Sr<sub>2</sub>SiGeN<sub>4</sub> (space group I-4) / r2SCAN (remark: doubtful) / electron effective mass: 0.34 m0
YZn2Ge (space group P4/mmm), +0.8% biaxial strain in the (001) plane / PBEsol / theoretical bandgap: 0.00 eV
Cs2InBiCl6 (space group Fm-3m) / WC / mean atomic volume: 35.2 Å³ per atom
NbAu2Ag (space group P4/mmm) / PBEsol / direction-averaged ρλ: 8.351 10⁻¹⁶ Ω m² / in-plane ρλ product: 7.114 10⁻¹⁶ Ω m² / c-axis resistivity–mean free path product: 12.80 10⁻¹⁶ Ω m² / isotropic Poisson ratio (VRH): 0.365 / polycrystalline P-wave velocity: 3.963 km/s / transverse elastic wave velocity in the polycrystal: 1.828 km/s
gadolinium(III) oxide (Gd<sub>2</sub>O<sub>3</sub>) (space group R-3c) / PBEsol+U / magnetization M: 2.80 Bohr magnetons per atom
cesium hexafluoroaurate (CsAuF<sub>6</sub>) (space group R-3), -3% biaxial strain in the (10-10) plane, other dimensions held / PBEsol / min. optical phonon freq. at Γ (imag. as negative): 57.02 cm-1 / average ε<sub>∞</sub>: 2.590 / directionally averaged long-wavelength refractive index: 1.609
ScSbO<sub>4</sub> (space group I4<sub>1</sub>/a) / HISS (remark: doubtful) / m<sub>h</sub>* (harmonic average over directions): 3.006 m0
MgSnO3 (space group Pnma), on the lattice of CdSnO3 / PBEsol / ⟨d<sub>NN</sub>⟩: 2.103 Å / mean distance d<sub>avg</sub> of the 8 nearest atoms from the Mg site: 2.479 Å